Computed values

crystal & system & functional & magnetization M [Bohr magnetons per atom] \\
\hline
Ni$_2$PClBr$_2$ & two-dimensional crystal, uniaxial strain of +3% in the sheet plane, transverse to the shortest primitive vector & RPBE & 0.18 \\